We ran PBEsol on the (010) surface of CsOsNO3 (Pnma) (10.9 Å film) and found that its ionization potential is 6.88 eV. We ran PBEsol on Sb2SrZn (P4/nmm) (remark: doubtful) and found that its density of states within about 0.4 eV of the Fermi level is 0.183 states/eV per atom.